First-principles data

Nd₃EuO₄Cl₄ (space group Pmm2) / DFT-r2SCAN / electron effective mass m* 8.40 m_e
NaSmSe₂ (space group R3̄m) / r2SCAN+rVV10 / electron effective mass m* 0.49 m_e
K₃Tl₃PbO₈ (space group R3̄m) / DFT-r2SCAN / electron effective mass m* 0.37 m_e
K₂ReI₂Br₄ (space group C2/m) / r2SCAN+rVV10 / electron effective mass m* 3.30 m_e